{"compound": "LiCaNp2O8", "space_group": "C2/m", "method": "r²SCAN", "atomic volume [Å3/atom]": 14}